Calculated properties

Calculations on a neutral W interstitial in WO3 (space group P4/nmm) (32-atom cell) with DFT-PBE (remark: doubtful: the moment doesn't fit the electron count, so bands are partly filled on this k-mesh) yield a total spin magnetic moment of the cell of 2.128 Bohr magnetons and a largest local spin magnetic moment μ_spin of 1.906 Bohr magnetons.